{"compound": "amorphous oxide with a metal composition of In:Ga:Zn = 4:1:1", "system": "O atom (neighbours Ga at 1.81 Å (which has 4 O), In at 2.13 Å (6 O), In at 2.18 Å (4 O); 2.62 Å from the defect) at an O vacancy holding one H (charge +1; as H on metal; the missing O was bonded to 3 In and 1 Ga; nearest metals In at 2.1 Å, Ga at 2.2 Å, In at 2.3 Å, In at 2.7 Å and Zn at 3.0 Å)", "method": "HSE06 ΔSCF on r2SCAN geometries", "remark": "not checked against measurements; a learned potential made the glass; without the cell's charged background, about 0.2 eV higher per unit of positive charge", "core-level O 1s binding-energy shift (relative to its element's mean in the defect-free film) [eV]": 0.06}
{"compound": "W (110), bare", "system": "reaction Mo(CO)6 → Mo(CO)5* + CO*, A = 1.13 nm² per cell", "method": "r2SCAN+rVV10", "remark": "not checked against measurements", "reaction energy (from the separated reactants to the adsorbed products, with the surface annealed) [eV]": -6.22}
{"compound": "amorphous In2O3", "system": "O atom (bonded to 4 In; 3.29 Å from the defect) at an O vacancy (charge 0; the missing O was bonded to 3 In; nearest metals In at 1.5 Å, In at 2.0 Å, In at 2.3 Å, In at 3.4 Å and In at 3.6 Å)", "method": "LAK on r2SCAN geometries", "remark": "such values missed their lab check; a learned potential made the glass; it may ionize in a larger cell", "quadrupole coupling C_Q of ¹⁷O [MHz]": 1.05}
{"compound": "non-polar orthorhombic (Pbcn) HfO2 with Al on 12.5% of the cation sites and compensating vacancies on 3.12% of the O sites, with the dopants filling adjacent cation planes in turn, normal to the polar phase's b axis", "system": "relaxed lattice, Hf28Al4O62 simulation cell", "method": "HSE06 on r2SCAN+rVV10 geometries", "remark": "not checked against measurements", "calculated band gap (counting any defect levels) [eV]": 5.74}
{"compound": "diamond cubic silicon", "space_group": "Fd-3m", "system": "Fe_i–Sn_Si center, charge +1, spin 3/2, about C2v symmetry, nucleus: Si with 4 Si at 2.34 to 2.41 Å and 1 Fe at 2.77 Å, 2.77 Å from the atom with the most spin, mean of 4 alike", "method": "HSE06", "net spin on the atom (in its Voronoi cell) [electrons]": -0.009, "net s spin on the atom (in its PAW sphere) [electrons]": 0.001, "net p spin on the atom (in its PAW sphere) [electrons]": -0.005, "net d spin on the atom (in its PAW sphere) [electrons]": 0.002}
{"compound": "amorphous SiO2 with 4.1 OH per nm²", "system": "reaction O-H* + Si(nPr)Cl3 → O-SiCl3* + C3H8 (first ligand exchange), 1.45 nm² cell", "method": "HSE06-D3(BJ)//r2SCAN+rVV10", "remark": "not checked against measurements; one patch of a glass that a learned potential made", "adsorption energy before reaction (negative if bound) [eV]": -0.93, "reaction energy (from the separated reactants to the separated products) [eV]": -1.47, "reaction energy (from the separated reactants to the adsorbed products, before desorption) [eV]": -1.81, "desorption energy of the gaseous product [eV]": 0.35}
{"compound": "polar o-phase (Pca21) ZrO2 (101) film with 8 layers of metal ions and vacuum on both sides", "system": "[001] polar axis, fluorine replacing oxygen 2 for 1, 1 O replaced per 37 Å² on each face, face polarity from the unrelaxed cut", "method": "r2SCAN+rVV10", "remark": "not checked against measurements; the film left that phase as it relaxed, and what it became depends on the search", "spacing between cation layers 1 and 2 (counted from the polarization's positive face) [Å]": 1.498, "spacing between cation layers 2 and 3 (counted from the polarization's positive face) [Å]": 2.112, "spacing between cation layers 3 and 4 (counted from the polarization's positive face) [Å]": 1.583, "spacing between cation layers 4 and 5 (counted from the polarization's positive face) [Å]": 2.068, "spacing between cation layers 5 and 6 (counted from the polarization's positive face) [Å]": 1.583, "spacing between cation layers 6 and 7 (counted from the polarization's positive face) [Å]": 2.112}
{"compound": "gas-phase dissociative ionization e⁻ + GeH2(NHMe2) → GeH2⁺ (as loosely held pieces) + HNMe2 + 2 e⁻", "method": "ωB97M-V//ωB97X-D3(BJ)", "remark": "not checked against measurements", "thermochemical threshold energy at 0 K [eV]": 9.90}
{"compound": "gas-phase ion-pair formation e⁻ + MoCp(CO)2(NO) → Mo(CO)2(NO)⁺ + Cp⁻ + e⁻", "method": "ωB97M-V//ωB97X-D3(BJ)", "remark": "not checked against measurements", "thermochemical threshold energy at 0 K [eV]": 9.89}
{"compound": "Zr5CuSb3", "space_group": "P6_3/mcm", "system": "structure optimized with r2SCAN", "method": "r2SCAN + Boltzmann transport with a constant mean free path", "remark": "this method missed its lab check; so anisotropic that a polycrystal's value can lie far from the mean", "ordinary weak-field Hall coefficient at 295 K (negative if electron-like) (field along a) [×10⁻¹⁰ m³/C]": 3.73, "ordinary weak-field Hall coefficient at 295 K (negative if electron-like) (field along c) [×10⁻¹⁰ m³/C]": -21.3, "ordinary weak-field Hall coefficient at 295 K (negative if electron-like) (averaged over directions) [×10⁻¹⁰ m³/C]": -4.61}
{"compound": "a-InGaO (In:Ga = 2:1)", "system": "O atom (bonded to 3 Ga; to 1 In and 2 Ga without the defect; 3.14 Å from the defect) at interstitial H (charge -1; as a hydroxyl; nearest metals Ga at 2.4 Å, In at 2.7 Å, In at 2.8 Å, In at 2.8 Å and In at 3.2 Å)", "method": "HSE06 on r2SCAN geometries", "remark": "such values missed their lab check; a learned potential made the glass; it may ionize in a larger cell; metals trap two of the electrons, and in HSE06 such forms are almost never as stable as charge +1", "quadrupole coupling C_Q of ¹⁷O [MHz]": 5.44}
{"compound": "O dangling bond (backed by one Si) near the interface of SiO2 on Si(001)", "system": "3.8 Å into the amorphous SiO2 from interface 1, total charge 0, reaction: O-H + H′2 → O-H′ + HH′", "method": "r2SCAN + transition-state theory with a kT/h prefactor", "remark": "one path at one site in one model; the same calculation in HSE06 missed its lab check", "log10 of the zero-point-corrected reverse rate per second (at 125 °C)": -22.2, "log10 of the zero-point-corrected reverse rate per second (at 400 °C)": -7.6}
{"compound": "gas-phase ion-pair formation e⁻ + AlMe(vinyl) → Al(vinyl)⁺ + CH3⁻ + e⁻", "method": "B2GP-PLYP-D3(BJ)//ωB97X-D3(BJ)", "remark": "not checked against measurements", "thermochemical threshold energy at 0 K [eV]": 9.62}
{"compound": "reaction BH2I(g) + e⁻ → BHI(g) + H⁻(g)", "method": "PBE0-D3(BJ)//ωB97X-D3(BJ)", "remark": "not checked against measurements", "thermochemical threshold energy at 0 K [eV]": 3.66}
{"compound": "B-substituted Al0.75Sc0.25N in the rocksalt structure (B cation-site fraction 8.33%)", "system": "σ = 0, single SQS configuration, Al32Sc12B4N48", "method": "r2SCAN+rVV10", "effective coordination number of N": 4.4, "mean bond length of N [Å]": 1.923}
{"compound": "InP (F-43m) with Si replacing 1.56% of the P atoms (3.1×10²⁰ cm⁻³)", "system": "regular array of uncharged dopant atoms, r2SCAN+rVV10-optimized cell of the undoped host, spin-orbit effects omitted", "method": "TASK on r2SCAN geometries", "remark": "the same calculation in HSE06 missed its lab check", "calculated change in the band gap (undoped host with as many holes in jellium) [eV]": 0.007, "rise of the absorption edge (undoped host with as many holes in jellium) [eV]": 0.220, "optical effective mass (undoped host with as many holes in jellium) [m_e]": 0.488, "unscreened plasma energy (undoped host with as many holes in jellium) [eV]": 0.931}